DFT results

According to LAK on r²SCAN geometries, cubic BN (F-43m) doped with Si on 1.56% of the B sites (1.3×10²¹ cm⁻³) (periodic charge-neutral doping, pristine r2SCAN lattice constants, SOC not included) (remark: not checked against measurements) has a Fermi level relative to the conduction band minimum of 0.457 eV.
According to r²SCAN+rVV10 on rev-vdW-DF2 geometries, an ordered monolayer of the phosphonic acid C10H6F17O3P (R-PO(OH)2 → RPO3* + H2, R = 1H,1H,2H,2H-perfluorodecyl) on clean Rh(111) single-crystal surface (2.3 × 10¹⁴ molecules/cm², 1 per cell) (remark: this kind of calculation missed its lab check; such changes were mostly too negative) has a coating-induced work function change of 0.54 eV.
According to B3LYP-D4/C-PCM, the first transition state in the aqueous cleavage of the Zr-O bond of Zr(OH)3-OZr(OH)3 (a cluster model of ZrO2) by HF2⁻ (no further explicit waters, etchant at 1 mol/L, a path on which the metal first binds the new group; at this point: Zr-F forms and H transfer) has a distance between the central Zr and the leaving O of 1.964 Å, an absolute value of the imaginary frequency of 83 cm⁻¹, an interatomic distance r(Zr-F) for the developing bond of 3.114 Å and a ∠(incoming group···central atom–leaving group) of 77 deg.
At the r²SCAN+rVV10 level, the reaction Si-O + H2S → Si-SH + H-O of one molecule with one Si-O bond in amorphous SiOCN network in which 11% of the atoms are hydrogen (simulation cell Si$_{40}$O$_{40}$N$_{18}$C$_{10}$H$_{14}$) (one representative bond, r = 1.61 Å, attacked atom Si (neighbors O ×2, N ×1, C ×1), leaving atom O (neighbors Si ×2, bond angle 152°)) (remark: not checked against measurements; the glass is a bond-switching model) shows a pre-reactive complex energy relative to the separated reactants (free molecule and empty glass) of 0.43 eV.
According to PBEsol (partly with r²SCAN force constants) + T-matrix and Boltzmann transport, Sb on Te's site in ZnTe (F-43m) (charge -1, no free-carrier scattering, 1e20 defects/cm³) (remark: the same calculation in r2SCAN missed its lab check on dopants that give free carriers; the defect's scattering is probably a little low; the change in the bonds probably reaches beyond the atoms calculated) has a 200 K lattice thermal conductivity of 33.0 W/mK, a 400 K lattice thermal conductivity of 14.1 W/mK and a 600 K lattice thermal conductivity of 8.23 W/mK.
At the PBEsol ΔSCF on HSE06 geometries level, an O atom (bonded to 2 Si at 1.65 to 1.66 Å with an angle of 139°; 2.3 Å from the defect's centre; 0.1 Å into the Si0.5Ge0.5 from the Si0.5Ge0.5/SiO2 interface at the channel's upper face) at a Si dangling bond (backed by one Ge, one O and one Si) with added Cl (charge 0; 0.2 Å into the Si0.5Ge0.5 from the Si0.5Ge0.5/SiO2 interface at the channel's upper face) in a stack of HfO2/SiO2 on Si0.5Ge0.5(001) strained to Si (remark: atoms' shifts narrowly missed their lab check; one small model of the interface; the alloy is an ordered stand-in; includes this model's interface dipole) shows an O 1s binding energy shift with respect to the average peak position within the amorphous SiO$_2$ on top of the channel without the defect of -0.86 eV, an initial-state part of the O 1s shift relative to the mean line inside the amorphous SiO$_2$ on the channel's upper face without the defect of 0.30 eV and a ΔE$_{FS}$(O 1s) relative to the mean line in defect-free amorphous SiO$_2$ on the channel's upper face of -1.16 eV.
At the RPBE level, H diffusion in bulk fcc Au (remark: the same calculation in r2SCAN missed its lab check) shows a sum of migration energy and any defect formation energy of 0.14 eV.
At the PBEsol on r²SCAN geometries level, substitutional Ge on the Ru site in amorphous Ru$_{50}$Ti$_{50}$ (site average) (remark: not checked against measurements; a learned potential made the glass; sites were chosen for an easy hop of the host's atom) shows an attractive interaction energy with a neighbouring Ru vacancy (negative if repulsive) of 0.04 eV and a vacancy-mediated migration barrier into an adjacent Ru vacancy of 0.47 eV.
At the hybrid DFT (HSE06) level, Ni on the Ge site (Ni$_{\mathrm{Ge}}$) in rutile GeO$_2$ (No. 136) (total magnetization (μB): 1 for q = -1, 2 for q = -2) (remark: such values missed their lab check) shows an E$_{rel}$ (q = -1, from the q = -2 geometry) of 1.04 eV, a mean number of phonons emitted (Huang–Rhys factor) on relaxing in charge state -1 from the charge -2 geometry of 14, an effective phonon frequency ħΩ for charge state -1 in the -1/-2 configuration coordinate diagram of 68 meV, an E$_{rel}$ (q = -2, from the q = -1 geometry) of 1.10 eV, a mean number of phonons emitted (Huang–Rhys factor) on relaxing in charge state -2 from the charge -1 geometry of 15 and an effective phonon frequency ħΩ for charge state -2 in the -1/-2 configuration coordinate diagram of 66 meV.
At the r²SCAN with half a core hole level, an O atom (neighbours Zn at 1.96 Å (which has 4 O), Zn at 1.98 Å (4 O), Zn at 2.01 Å (4 O), In at 2.20 Å (6 O); 2.57 Å from the defect) at an O vacancy (charge 0; the missing O was bonded to 1 Ga and 3 Zn; nearest metals Ga at 1.4 Å, Zn at 1.7 Å, Zn at 2.0 Å, Zn at 2.2 Å and In at 2.9 Å) in amorphous In-Ga-Zn oxide (In:Ga:Zn = 1:1:2) (remark: such values missed their lab check; a learned potential made the glass) shows an O K-edge NEXAFS onset shift referenced to the same atom without the defect of -0.14 eV and an O K-edge XAS spectral centroid relative to that of the same atom in the absence of the defect of -0.09 eV.
At the r²SCAN on r²SCAN+rVV10 geometries level, a W atom (in F5W; bonded to 5 F, and to O of the surface) of the adsorbed product of the step WF6 → WF5* + F* on ZnO(10-10) (wurtzite, clean surface) (areal coverage of 0.75 per square nanometer) (remark: the product may have lower forms; less sure, as electrons probably drifted into a level that the hole pulls down) shows a Bader charge on W in the core-hole state, including the charge of the hole of 3.05 e and an increase in the adsorbate's Bader electron population with the core hole (an overestimate of the charge transfer) of 0.81.
According to TASK, a V_O–OH complex near the Si$_4$O$_5$N$_2$/Si(001) interface (within non-crystalline Si$_4$O$_5$N$_2$, 0.3 Å from interface no. 1) (remark: one site in one model; a lower structure may be missing; its depth differs with its charge; the same calculation in HSE06 missed its lab check) has a thermodynamic transition level ε(0/-1) relative to the Si valence band maximum of 0.75 eV.
At the hybrid DFT (HSE06) level, Ir on the Al site (Ir$_{\mathrm{Al}}$) in InAl$_3$As$_4$ (No. 215) (chemically ordered alloy, elemental reservoirs (Δμ$_i$ = 0 for all species)) (remark: a hybrid suits this metal reservoir poorly; not checked against measurements) shows an energy of formation for net charge -2 with the electron chemical potential at the VBM of 5.96 eV.
At the rev-vdW-DF2 level, an ordered monolayer of the phosphonic acid C6H7O3P (R-PO(OH)2 → RPO3H* + ½ H2, R = phenyl) on bare CoSi2(111), ending in a Si-Co-Si trilayer (3.28 molecules per nm², 2 per cell) (remark: this kind of calculation missed its lab check; such changes were mostly too negative; a proton has passed between the heads, so the equation gives their average form) shows a coating-induced work function change of -1.57 eV.
According to RPBE on rescaled r²SCAN geometries, a freestanding 1.07-nm-thick (100)-oriented thin film of Cu (No. 225) (6 atomic layers thick, top surface covered by an ordered nitrogen overlayer at 7.8 atoms nm⁻², T = 300 K, current ∥ [011]) (remark: not checked against measurements) has a Sharvin conductance per unit width with E$_F$ shifted by -0.2 eV of 9.11 G₀/nm, a Sharvin conductance per unit width with E$_F$ shifted by -0.1 eV of 9.01 G₀/nm, a Sharvin conductance per unit width with E$_F$ shifted by +0.1 eV of 9.90 G₀/nm and a Sharvin conductance per unit width with E$_F$ shifted by +0.2 eV of 10.6 G₀/nm.
According to transition-state theory on HSE06-D3(BJ)//r²SCAN+rVV10, the reaction O-WCl4* + NH3 → O-WCl3(NH2)* + HCl (co-reactant's ligand exchange; following O-H* + WCl5 → O-WCl4* + HCl; the grafted W is bonded to one O and one OH of the surface) on hydroxylated (101) surface of α-cristobalite SiO$_2$, 4.9 OH nm⁻², all single silanols (A = 1.63 nm² per surface cell) (remark: r2SCAN+rVV10 missed its lab check on barriers; a lower path may exist; the products lie above the transition state; the saddle may be that of another motion) has a log10 of the rate constant in s⁻¹ from the adsorbed state at 100 °C of -4.7, a log10 of the rate constant in s⁻¹ from the adsorbed state at 200 °C of -0.6, a log10 of the rate constant in s⁻¹ from the adsorbed state at 300 °C of 2.0 and a log10 of the rate constant in s⁻¹ from the adsorbed state at 400 °C of 3.9.